Q: What does harmonic transition-state theory on r²SCAN+rVV10//rev-vdW-DF2 give for the reaction Nb(Cp)* → Nb(cyclo[CCHCHCHCH])* + H* on Si-terminated NbSi2(10-12) (remark: the same calculation in rev-vdW-DF2 missed its lab check on barriers; the barrier may be too low, as DFT didn't follow the whole path)?
A: The log₁₀ of the forward rate constant kf (s⁻¹) at 200 °C is -3.8, the log₁₀ of the forward rate constant kf (s⁻¹) at 300 °C is -1.0, the log₁₀ of the forward rate constant kf (s⁻¹) at 400 °C is 1.0 and the log10 kb (s⁻¹ per site, unit coverages) at 300 °C is 0.1.

Task: estimate the harmonic transition-state theory on RPBE//rev-vdW-DF2 result for the bond scission of adsorbed CH3C that gives CH2C* and H* on ruthenium (10-15).
Answer: log₁₀ of the forward rate constant kf (s⁻¹) at 200 °C 9.3, log₁₀ of the forward rate constant kf (s⁻¹) at 300 °C 9.8, log₁₀ of the forward rate constant kf (s⁻¹) at 400 °C 10.2 and log10 kb (s⁻¹ per site, unit coverages) at 300 °C 6.4

Q: What does harmonic transition-state theory on r²SCAN+rVV10//rev-vdW-DF2 give for COOH(ads) → CO(ads) + OH(ads) on Mo(111) (remark: the same calculation in rev-vdW-DF2 missed its lab check on barriers)?
A: The log₁₀ of the forward rate constant kf (s⁻¹) at 200 °C is 11.2, the log₁₀ of the forward rate constant kf (s⁻¹) at 300 °C is 11.6, the log₁₀ of the forward rate constant kf (s⁻¹) at 400 °C is 11.8 and the log10 kb (s⁻¹ per site, unit coverages) at 300 °C is 1.3.

Q: What does harmonic transition-state theory on rev-vdW-DF2 give for the reaction CH3C(C)NCHCHN* → CH3CC* + NCHCHN* on Al/Ni-terminated NiAl(110) (remark: this method missed its lab check on barriers)?
A: The log₁₀ of the forward rate constant kf (s⁻¹) at 200 °C is 2.5, the log₁₀ of the forward rate constant kf (s⁻¹) at 300 °C is 4.3, the log₁₀ of the forward rate constant kf (s⁻¹) at 400 °C is 5.7 and the log10 kb (s⁻¹ per site, unit coverages) at 300 °C is 3.9.

Task: estimate the harmonic transition-state theory on r²SCAN+rVV10//rev-vdW-DF2 result for the reaction Ti(CH3)2Cl2* → Ti(CH3)Cl2* + CH3* on Al-terminated γ-TiAl(110) (remark: the same calculation in rev-vdW-DF2 missed its lab check on barriers; the energy of spin polarization is rev-vdW-DF2's; the slab's lower magnetic state isn't used).
Answer: log₁₀ of the forward rate constant kf (s⁻¹) at 200 °C 5.7, log₁₀ of the forward rate constant kf (s⁻¹) at 300 °C 7.1, log₁₀ of the forward rate constant kf (s⁻¹) at 400 °C 8.1 and log10 kb (s⁻¹ per site, unit coverages) at 300 °C 9.9

Task: estimate the harmonic transition-state theory on r²SCAN+rVV10//rev-vdW-DF2 result for Cl atom transfer from adsorbed SiCl3F to the Si-terminated CoSi2(111) surface, leaving SiCl2F* (remark: the same calculation in rev-vdW-DF2 missed its lab check on barriers).
Answer: log₁₀ of the forward rate constant kf (s⁻¹) at 200 °C 1.4, log₁₀ of the forward rate constant kf (s⁻¹) at 300 °C 3.3, log₁₀ of the forward rate constant kf (s⁻¹) at 400 °C 4.6, log10 kb (s⁻¹ per site, unit coverages) at 300 °C -4.9 and log₁₀ of the surface reaction probability per collision from the gas phase at 300 °C -9.7

Q: What does harmonic transition-state theory on RPBE//rev-vdW-DF2 give for the reaction MoOBr4* → MoOBr3* + Br* on Mo/Si-terminated tetragonal MoSi2(110) (remark: the barrier may be too low, as DFT didn't follow the whole path)?
A: The log₁₀ of the forward rate constant kf (s⁻¹) at 200 °C is 9.3, the log₁₀ of the forward rate constant kf (s⁻¹) at 300 °C is 9.9, the log₁₀ of the forward rate constant kf (s⁻¹) at 400 °C is 10.3, the log10 kb (s⁻¹ per site, unit coverages) at 300 °C is 4.1 and the log₁₀ of the surface reaction probability per collision from the gas phase at 300 °C is 0.0.

Q: What does harmonic transition-state theory on RPBE//rev-vdW-DF2 give for the transfer of one hydrogen atom from adsorbed CH3CH to the Mo/N-terminated β-Mo2N(001) surface to leave adsorbed CH2CH?
A: The log₁₀ of the forward rate constant kf (s⁻¹) at 200 °C is 8.6, the log₁₀ of the forward rate constant kf (s⁻¹) at 300 °C is 9.4, the log₁₀ of the forward rate constant kf (s⁻¹) at 400 °C is 9.9 and the log10 kb (s⁻¹ per site, unit coverages) at 300 °C is 7.6.

Task: estimate the harmonic transition-state theory on rev-vdW-DF2 result for the reaction Ta(CH3)* → Ta* + CH3* on N-terminated ε-TaN(10-11) (remark: this method missed its lab check on barriers).
Answer: log₁₀ of the forward rate constant kf (s⁻¹) at 200 °C 1.2, log₁₀ of the forward rate constant kf (s⁻¹) at 300 °C 3.0, log₁₀ of the forward rate constant kf (s⁻¹) at 400 °C 4.3 and log10 kb (s⁻¹ per site, unit coverages) at 300 °C 7.8

Task: estimate the harmonic transition-state theory on optB88-vdW//rev-vdW-DF2 result for the surface reaction Al(N(CH3)2)3(ads) + RuF5(ads) → Al(N(CH3)2)3F(ads) + RuF4(ads) on Al-terminated RuAl(100) (remark: the same calculation in rev-vdW-DF2 missed its lab check on barriers; the saddle has no imaginary mode on a rigid slab; further bonds break past the saddle).
Answer: log10 of the forward rate constant in site⁻¹ s⁻¹ at 200 °C and unit coverages 11.6, log10 of the forward rate constant in site⁻¹ s⁻¹ at 300 °C and unit coverages 11.7, log10 of the forward rate constant in site⁻¹ s⁻¹ at 400 °C and unit coverages 11.9 and log10 kb (s⁻¹ per site, unit coverages) at 300 °C -5.5

Task: estimate the harmonic transition-state theory on RPBE//rev-vdW-DF2 result for the reaction Rh(Me-amd)(CO)2* + O* → Rh(CO)2* + CH3NC(CH3)(O)NCH3* on Rh(111) (Me-amd: N,N'-dimethylacetamidinate) (remark: only an estimate, as no saddle converged).
Answer: log10 of the forward rate constant in site⁻¹ s⁻¹ at 200 °C and unit coverages -6.5, log10 of the forward rate constant in site⁻¹ s⁻¹ at 300 °C and unit coverages -3.2, log10 of the forward rate constant in site⁻¹ s⁻¹ at 400 °C and unit coverages -0.9 and log10 kb (s⁻¹ per site, unit coverages) at 300 °C 7.2

Q: What does harmonic transition-state theory on r²SCAN+rVV10//rev-vdW-DF2 give for AlBr2* dissociation to AlBr* + Br* on the Al3Sc(111) surface exposing both Al and Sc (remark: the same calculation in rev-vdW-DF2 missed its lab check on barriers)?
A: The log₁₀ of the forward rate constant kf (s⁻¹) at 200 °C is 11.3, the log₁₀ of the forward rate constant kf (s⁻¹) at 300 °C is 11.6, the log₁₀ of the forward rate constant kf (s⁻¹) at 400 °C is 11.7 and the log10 kb (s⁻¹ per site, unit coverages) at 300 °C is 9.5.